formula	system	theory	remark	result
dried amorphous SiO2, with strained, exposed Si and 1.4 free OH per nm²	C atom (bonded to 2 H and 2 C; the lower in binding energy of 2 such) of intact adsorbed BuSH, coverage 0.69 per nm²	r²SCAN+rVV10	one small patch, and a learned potential made the glass; the surface is metastable, as it has a lower form	d_min(C–H) 1.09 Å; max. C-H bond distance 1.10 Å; shortest C–C bond 1.52 Å; maximum C–C bond length 1.53 Å; z coordinate relative to the highest non-hydrogen atom of the slab without adsorbate 0.2 Å
adsorbate-free Mo(110)	C atom (bonded to 2 H, O and C) of intact adsorbed SiMe3(OEt), adsorbate coverage of 0.89 per nm²	r²SCAN+rVV10	-	d_min(C–H) 1.09 Å; max. C-H bond distance 1.10 Å; d(C–O) 1.45 Å; bond length d(C-C) 1.51 Å; z coordinate relative to the highest non-hydrogen atom of the slab without adsorbate 3.0 Å
pristine α-Al2O3(0001)	C atom (bonded to 3 H and N; one of 8 alike) of intact adsorbed Zr(NMe2)4, adsorbate coverage of 0.73 per nm²	r²SCAN+rVV10	-	d_min(C–H) 1.09 Å; max. C-H bond distance 1.10 Å; d(C–N) 1.45 Å; z coordinate relative to the highest non-hydrogen atom of the slab without adsorbate 4.6 Å
La2O3(0001) (hexagonal, hydroxylated, 10.0 OH/nm²)	C atom (in C6H16HfN2; bonded to 2 H, N and C; one of 2 alike) of the adsorbed product of the step O-H* + O-Hf(NEtMe)3* → (O)2Hf(NEtMe)2* + HNEtMe (earlier: Hf(NEtMe)4 binds at O-H and loses NEtMe as HNEtMe), adsorbate coverage of 0.83 per nm²	r²SCAN+rVV10	one of several forms of this termination; the surface is metastable, as it has a lower form; the product may have lower forms	d_min(C–H) 1.10 Å; max. C-H bond distance 1.11 Å; d(C–N) 1.46 Å; bond length d(C-C) 1.53 Å; z coordinate relative to the highest non-hydrogen atom of the slab without adsorbate 2.6 Å
hydroxylated (-111) surface of monoclinic ZrO2 with 4.5 bridging OH groups per nm²	C atom (bonded to 3 H and N; one of 4 alike) of intact adsorbed SiMe2(NMe2)2, adsorbate coverage of 0.75 per nm²	r²SCAN+rVV10	a bond of the surface opens	d_min(C–H) 1.08 Å; max. C-H bond distance 1.10 Å; d(C–N) 1.49 Å; z coordinate relative to the highest non-hydrogen atom of the slab without adsorbate 2.0 Å
(0001)-oriented β-Si3N4 with surface concentrations of 6.0 × 10¹⁴ NH2/cm² and 6.0 × 10¹⁴ NH/cm²	C atom (bonded to 3 H and Al) of intact adsorbed AlMeCl2, adsorbate coverage of 0.67 per nm²	r²SCAN+rVV10	-	d_min(C–H) 1.09 Å; max. C-H bond distance 1.10 Å; d(C–Al) 1.95 Å; z coordinate relative to the highest non-hydrogen atom of the slab without adsorbate 2.6 Å
bare amorphous InGaZnO4	C atom (bonded to 3 H and N; one of 10 alike) of intact adsorbed Ta(NMe2)5, coverage 0.86 per nm²	r²SCAN+rVV10	one small patch, and a learned potential made the glass; partly dissociated, with a bond stretched by over 18%; at best metastable, as a reacted form is lower; a bond of the surface opens	d_min(C–H) 1.09 Å; max. C-H bond distance 1.10 Å; d(C–N) 1.45 Å; z coordinate relative to the highest non-hydrogen atom of the slab without adsorbate 2.8 Å
bare W(110)	C atom (in CH3; bonded to 3 H, and to 3 W of the surface) of reacted Pt(MeCp)Me3 (split into C8H13Pt (on W) and CH3 (on W)), coverage 0.88 per nm²	r²SCAN+rVV10	other products may be lower	d_min(C–H) 1.11 Å; max. C-H bond distance 1.13 Å; shortest C–W bond length to the surface 2.25 Å; maximum C–W bond distance to the substrate 2.53 Å; z coordinate relative to the highest non-hydrogen atom of the slab without adsorbate 1.8 Å